We ran r2SCAN on Ir2HfSc [No. 139] and found that its density of states within about 0.2 eV of the Fermi energy is 0.414 states/eV per atom, its avg. Fermi velocity v_F is 5.734 10⁵ m/s, its direction-averaged ω_p is 5.116 eV, its intraband plasma energy for polarisation parallel to the basal plane is 3.056 eV, its ħω_p,c is 7.736 eV and its ρ_0λ averaged over transport directions is 13.76 10⁻¹⁶ Ω m².

When CuRu2Ta [No. 119] is calculated with PBEsol, the C13 is 206.8 GPa, the C33 is 376.4 GPa, the C44 is 127.6 GPa, the direction-averaged ω_p is 3.885 eV, the intraband plasma energy for polarisation parallel to the basal plane is 4.117 eV and the ħω_p,c is 3.372 eV.